DFT results

| crystal | case | theory | remark | binding energy to the surface (negative if bound) [eV] |
|---|---|---|---|---|
| octafluorocyclobutane adsorbed on bare α-quartz SiO2(0001), closed by siloxane bridges | intact molecule, surface coverage 0.70 nm^-2 | r2SCAN+rVV10 | not checked against measurements | -0.34 |